Simulation summary

[PBE0-D3(BJ)//ωB97X-D3(BJ)] reactant complex of the gas-phase abstraction Ir(MeCp)(cod) + H → Ir(cyclo[C(CH2)CHCHCHCH])(cod) + H2, doublet; cod: 1,5-cyclooctadiene (remark: not checked against measurements): enthalpy relative to the separated reactants at 298 K = -0.8 kJ/mol
[ωB97M-V//ωB97X-D3(BJ)] the product complex of the gas-phase ligand exchange Pt(CH2CHCH2)2 + SiH2Cl2 → Pt(CH2CHCH2)Cl + SiH2ClCH2CHCH2, singlet (remark: not checked against measurements): enthalpy relative to the separated reactants at 298 K = -41.7 kJ/mol
[ωB97M-V//ωB97X-D3(BJ)] gas-phase complex formed by MoOCl4 and SiF(OH)(OSiH3)2 before they react to give MoO(OSiF(OSiH3)2)Cl3 with loss of HCl, singlet; second reactant: a molecular model of a silanol beside a fluoride; surface modeled: silica (remark: not checked against measurements): enthalpy relative to the separated reactants at 298 K = -66.6 kJ/mol
[ωB97M-V//ωB97X-D3(BJ)] precomplex for the vapor-phase conversion of WCl5 and B(OH)(OSiH3)2 into W(OB(OSiH3)2)Cl4 and HCl, doublet; second reactant: a molecular model of boron's hydroxyl; surface modeled: silica (remark: not checked against measurements; strong spin-orbit coupling is left out): enthalpy relative to the separated reactants at 298 K = -59.3 kJ/mol
[ωB97M-V//ωB97X-D3(BJ)] reactant complex of the gas-phase ligand exchange Ni(EtCp)2 + AlH3 → NiH(EtCp) + AlH2(EtCp), triplet (remark: not checked against measurements): enthalpy relative to the separated reactants at 298 K = -57.5 kJ/mol
[r2SCAN-D4//ωB97X-D3(BJ)] an intermediate of the gas-phase ligand exchange ScCl3 + AlH3 → ScHCl2 + AlH2Cl, singlet, with both the old and the new bonds (remark: not checked against measurements): enthalpy relative to the separated reactants at 298 K = -151.5 kJ/mol
[ωB97M-V//ωB97X-D3(BJ)] reactant complex of the gas-phase oxidative addition Rh(acac) + HI → RhH(acac)I, triplet; acac: acetylacetonate (remark: not checked against measurements; a ground state's spin is unsure): enthalpy relative to the separated reactants at 298 K = -69.5 kJ/mol
[PW6B95-D3(BJ)//ωB97X-D3(BJ)] an intermediate of the gas-phase silylation PtCl2(CO)2 + SiH4 → Pt(SiH3)Cl(CO)2 + HCl, singlet, whose only reacting bonds are the old Pt-Cl and the new Pt-Si (remark: not checked against measurements): enthalpy relative to the separated reactants at 298 K = 46.3 kJ/mol
[r2SCAN-D4//ωB97X-D3(BJ)] reactant complex of the gas-phase reaction HfCp2Cl2 + C6H5OH → Hf(OC6H5)Cp2Cl + HCl, singlet; second reactant: a molecular model of a phenolic hydroxyl; surface modeled: an oxidised carbon mask, or a resist (remark: not checked against measurements): enthalpy relative to the separated reactants at 298 K = -32.1 kJ/mol
[PBE0-D3(BJ)//ωB97X-D3(BJ)] product complex of the gas-phase ligand exchange Cu(acac)2 + SiH2Cl2 → Cu(acac)Cl + SiH2ClOC(CH3)(CHC(CH3)(O)), doublet; acac: acetylacetonate (remark: not checked against measurements): enthalpy relative to the separated reactants at 298 K = -28.3 kJ/mol
[r2SCAN-D4//ωB97X-D3(BJ)] gas-phase ZnCl2 + AlI3 ligand-exchange product complex before dissociation into ZnClI and AlClI2, singlet (remark: not checked against measurements): enthalpy relative to the separated reactants at 298 K = -155.1 kJ/mol
[ωB97M-V//ωB97X-D3(BJ)] the reactant complex of the gas-phase protolysis MoH2Cp2 + CH3OH → MoH2(CH3O)Cp + CpH, singlet (remark: not checked against measurements): enthalpy relative to the separated reactants at 298 K = -29.3 kJ/mol
[PBE0-D3(BJ)//ωB97X-D3(BJ)] pre-reaction complex of the gas-phase protolysis TiF4 + HCOOH → Ti(HCOO)F3 + HF, singlet (remark: not checked against measurements): enthalpy relative to the separated reactants at 298 K = -56.8 kJ/mol
[r2SCAN-D4//ωB97X-D3(BJ)] intermediate of the gas-phase abstraction MoO2Br2 + SiH3 → MoO2Br + SiH3Br, doublet, with both the old and the new bonds, off the path (remark: not checked against measurements): enthalpy relative to the separated reactants at 298 K = -60.5 kJ/mol
[PBE0-D3(BJ)//ωB97X-D3(BJ)] reactant-side complex (MoOCl4 + Si(OCH3)(OSiH3)3 → MoO(CH3O)Cl3 + SiCl(OSiH3)3, gas phase), singlet; second reactant: a molecular model of a methoxy group; surface modeled: silica (remark: not checked against measurements): enthalpy relative to the separated reactants at 298 K = -56.4 kJ/mol
[r2SCAN-D4//ωB97X-D3(BJ)] initial complex of RhF6 with Al(CH3)2Cl on the gas-phase ligand-exchange pathway to RhClF5 + Al(CH3)2F, quartet (remark: not checked against measurements): enthalpy relative to the separated reactants at 298 K = -286.9 kJ/mol
[PW6B95-D3(BJ)//ωB97X-D3(BJ)] reactant complex of the gas-phase reaction Mo(cyclo[CH2CHCHCHCHCHCH])(CO)2 + B(OH)(OSiH3)2 → MoH(cyclo[CH2CHCHCHCHCHCH])(OB(OSiH3)2)(CO)2, singlet; second reactant: a molecular model of boron's hydroxyl; surface modeled: silica (remark: not checked against measurements): enthalpy relative to the separated reactants at 298 K = -111.8 kJ/mol
[ωB97M-V//ωB97X-D3(BJ)] the reactant complex of the gas-phase reaction Al(CH3CH(CH3)O)(CH3)2 + Si(OH)(NH2)3 → Al(OSi(NH2)3)(CH3)2 + CH3CH(CH3)OH, singlet; second reactant: a molecular model of a silanol on nitride; surface modeled: silicon nitride (remark: not checked against measurements): enthalpy relative to the separated reactants at 298 K = -129.8 kJ/mol
[PBE0-D3(BJ)//ωB97X-D3(BJ)] product complex of the gas-phase oxygen transfer MoO2I2 + CO → MoOI2 + CO2, singlet (remark: not checked against measurements; spin-contaminated): enthalpy relative to the separated reactants at 298 K = 23.4 kJ/mol
[PBE0-D3(BJ)//ωB97X-D3(BJ)] product complex of the gas-phase ligand exchange Ru(acac)2(CO)2 + SiH2Cl2 → Ru(acac)Cl(CO)2 + SiH2ClOC(CH3)(CHC(CH3)(O)), singlet; acac: acetylacetonate (remark: not checked against measurements): enthalpy relative to the separated reactants at 298 K = -35.7 kJ/mol
[ωB97M-V//ωB97X-D3(BJ)] reactant complex of the gas-phase oxygen transfer Rh(acac)(CO) + N2O → RhO(acac)(CO) + N2, singlet; acac: acetylacetonate (remark: not checked against measurements): enthalpy relative to the separated reactants at 298 K = -88.4 kJ/mol
[PW6B95-D3(BJ)//ωB97X-D3(BJ)] the reactant complex of the gas-phase protolysis SnCl2 + CH3OH → Sn(CH3O)Cl + HCl, singlet (remark: not checked against measurements): enthalpy relative to the separated reactants at 298 K = -67.9 kJ/mol
[PW6B95-D3(BJ)//ωB97X-D3(BJ)] gas-phase complex formed by MoOF4 and Si(OH)(CH3)(OSiH3)2 before they react to give MoO(OSi(CH3)(OSiH3)2)F3 with loss of HF, singlet; second reactant: a molecular model of a silanol beside a methyl; surface modeled: a low-k organosilicate (remark: not checked against measurements): enthalpy relative to the separated reactants at 298 K = -77.3 kJ/mol
[ωB97M-V//ωB97X-D3(BJ)] product complex of the gas-phase ligand exchange SiH(N(CH3)2)3 + Al(CH3)3 → Si(CH3)(N(CH3)2)3 + AlH(CH3)2, singlet (remark: not checked against measurements): enthalpy relative to the separated reactants at 298 K = -99.2 kJ/mol